Compound; Space group; Case; Functional; Remark; net magnetization [μB/atom]
Co2RuLa; R3m; -; AM05; -; 0.6
MgFeRhPt; F-43m; (110) surface, 8.6 Å film; r²SCAN; -; 1.0
AlCo2Ti (1 0 0); Imm2; film thickness 4.6 Å; PBEsol; -; 0.3
RbFeO6I; P312; (11-20) surface, 7.5 Å film; vdW-DF-cx; -; 0.4
Rh5Cr3; Amm2; -; optB86b-vdW; doubtful: the run may have ended in a false, metastable or unconverged electronic or spin state; 0.0
MnAl; Pm-3m; (110) surface, 10.3 Å film; mBEEF; -; 1.7
IrIn2BiO8; Cmmm; (010) surface, 10.4 Å film; optB88-vdW; not the ground state; 0.1
VDyO4 (1 1 0); I4_1/amd; film thickness 7.6 Å; PBEsol; -; 0.8
Pt6Ni5Al; C2/m; (100) surface, 12.9 Å film; BEEF-vdW; -; 0.4
Ni3PdFe (0 0 1); P-1; film thickness 10.7 Å; HSE06; -; 1.3
Cu4GdYb; I-4m2; -; PBEsol+SOC; 4f moments left out; 1.2
WNbV2Te8; Pmm2; -; rVV10; -; 0.2
Mn2La3N5 (1 0 0); Immm; film thickness 5.4 Å; PBEsol; not the ground state; 0.4
Li2ReBr6; P-31m; -; PBEsol; not the ground state; 0.3
MnSeTe; P3m1; sheet, 3 layers; rVV10; -; 1.0
Ga4Ti2Dy; I4/mmm; -; BEEF-vdW; -; 0.6